DFT results

compound	symmetry	case	observed	functional	remark	result
H₂As₂ZrO₆	P3̄m1	-	-	OFR2	-	harmonic mean of the directional hole effective masses 2.086 m0
ZnTlAlSe3Te	P1	-1% biaxial strain in the (001) plane	-	PBEsol	without LO-TO splitting	highest optical phonon frequency at Γ 351 cm⁻¹
YSi₂TaS₈	I4̄m2	-	-	r²SCAN	-	theoretical density 3.765 g/cm^3; mean nearest-neighbor separation 2.212 Å; a-axis length 8.360 Å; unit cell dimension c 7.350 Å; mean first-shell distance at the S site 2.120 Å
MoSeTe	R3m	+3% biaxial strain in the (0001) plane, other dimensions held	-	TM	-	calculated lowest direct band-gap energy E_dir 1.062 eV
Al3Si	Pm-3m	on the lattice of Al3Ge	-	PBEsol+D3(BJ)	doubtful	mean density of states in a window of roughly ±0.2 eV centred on EF 0.449 states/eV per atom; Fermi velocity averaged over the Fermi surface 9.998 10⁵ m/s
Mg₃P₂	P3̄m1	-	-	BEEF-vdW	-	bulk modulus 61 GPa
BiScCs₂Te₄	P2/m	-	-	r²SCAN	-	me* 0.73 m0
SnC	P3m1	biaxially strained by +1.6% in the (0001) plane	-	PBEsol0	-	calculated lowest direct band-gap energy E_dir 2.034 eV
InAl2P2As	Imm2	-	-	r²SCAN	-	a-axis length 4.000 Å; lattice parameter b 12.06 Å; unit cell dimension c 5.675 Å; theoretical density 3.708 g/cm^3; mean nearest-neighbor separation 2.414 Å
berndtite (SnS₂)	P3̄m1	-	a = 3.639, c = 5.868 Å (berndtite C6), density 4.5 g/cm³ (hexagonal)	r²SCAN+D3(BJ)	-	a-axis length 3.658 Å; unit cell dimension c 5.945 Å; theoretical density 4.406 g/cm^3; mean nearest-neighbor separation 2.569 Å; mean Sn–neighbor distance (6 nearest neighbors) 2.569 Å
Al₃Co₂W	P4/mmm	-	-	PET-OMAD-S (machine-learned potential)	without LO-TO splitting	highest optical phonon frequency at Γ 398 cm⁻¹
fluorite CaF₂	-	-	smallest direct gap 11.7 eV (fluorite, single crystal, Γ15-Γ1 interband transition, above exciton peak, reflection spectra)	evGW0@r²SCAN	-	calculated lowest direct band-gap energy E_dir 11.57 eV
Mg2Zn4Sb3As	Cm	-	-	LDA	doubtful: it includes the strain energy of another functional's geometry	formation energy referenced to the P3̄m1 phases of MgZn₂As₂ and MgZn₂Sb₂ 14.09 meV atom⁻¹
Al₂Ge	P3̄m1	-	-	rVV10	-	mean density of states in a window of roughly ±0.2 eV centred on EF 0.385 states/eV per atom; Fermi velocity averaged over the Fermi surface 10.50 10⁵ m/s
NiCu₂ScB	P4/mmm	-	-	HSE06	-	frequency of the lowest Γ-point optical mode (negative values denote imaginary frequencies) -104.8 cm⁻¹
SnGeSi₆	Pmm2	sheared by +1.5% between the [010] and [001] axes	-	PBE0	-	calculated lowest direct band-gap energy E_dir 1.529 eV